pristine CoSi$_2$(111) terminated by a complete Si–Co–Si triple layer, surface Co atom (bonded to 7 Si, and to C of the adsorbate; 0.3 Å below the adsorbate-free surface's top heavy atom) beside reacted Mo(CO)6 (split into C5MoO5 (on Co and Si) and CO (on Co)), adsorbed at an areal density of 0.91/nm² by PBEsol ΔSCF on r2SCAN+rVV10 geometries (remark: its lab check passed, but had no case like this; its calibration, in a metal, may not carry over; other products may be lower) → core-level Co 2p3/2 binding energy (from the Fermi level, calibrated to one measured line) 779.09 eV
pristine Co(0001), surface Co atom (bonded to 9 Co, and to Si of the adsorbate; 0.1 Å above the adsorbate-free surface's top heavy atom; one of 2 alike) beside reacted SiHMe3 (split into C3H9Si (on Co) and H (on Co)), adsorbed at an areal density of 1.19/nm² by RPBE ΔSCF on r2SCAN+rVV10 geometries (remark: its lab check passed, but had no case like this; its calibration, in a metal, may not carry over; other products may be lower; about the mean of a spin-split line) → core-level Co 2p3/2 binding energy (from the Fermi level, calibrated to one measured line) 778.12 eV